DFT results

| Crystal | Space group | Functional | Result |
|---|---|---|---|
| SiSn | P63/mmc | DFT-PBEsol | density 5.557 g/cm3; mean distance to the closest neighbouring atom 2.810 Å; a 3.793 Å; lattice constant c 7.041 Å; shortest Sn nearest-neighbor distance 2.810 Å |
| GeBi₃SbS₇ | P3m1 | rev-vdW-DF2 | E_f -0.42 eV per atom |